Calculations on the band of the Ge-O stretch of OH bonded to Ge (mixed with the torsion of OH bonded to Ge; one mode per cell) at the reacting site after the step Ge-O-H* + HfCl4 → Ge-O-HfCl3* + HCl (earlier: GeCl4 binds at O-H and loses Cl as HCl, then H2O replaces the grafted group's Cl with OH, releasing HCl (three times)) on α-cristobalite SiO2(101) surface with 4.9 single silanol groups per nm² (cell area 1.6 nm²) with r2SCAN+rVV10 (remark: not checked against measurements; the product may have lower forms; less sure, as it couples to atoms that were held) yield an IR intensity per cell with the field normal to the surface of 6.8 km/mol.